{"formula": "Al(CH3)2Cl adsorbate on Al/Cu-terminated θ-phase CuAl2(101)", "xc": "optB88-vdW//rev-vdW-DF2", "remark": "the same calculation in rev-vdW-DF2 missed its lab check on binding energies", "ΔG_ads (harmonic approximation, 200 °C, 10 Pa) [eV]": -0.01, "ΔG_ads (harmonic approximation, 300 °C, 10 Pa) [eV]": 0.24, "ΔG_ads (harmonic approximation, 400 °C, 10 Pa) [eV]": 0.49}
{"formula": "Al(CH3)Cl2 on Al/Ru-terminated RuAl(110)", "xc": "optB88-vdW//rev-vdW-DF2", "remark": "the same calculation in rev-vdW-DF2 missed its lab check on binding energies", "ΔG_ads (harmonic approximation, 200 °C, 10 Pa) [eV]": -0.79, "ΔG_ads (harmonic approximation, 300 °C, 10 Pa) [eV]": -0.53, "ΔG_ads (harmonic approximation, 400 °C, 10 Pa) [eV]": -0.26}